We ran r2SCAN on O6RuScSr2 (C2/m, No. 12) and found that its elastic constant (C46) is 3.5 GPa.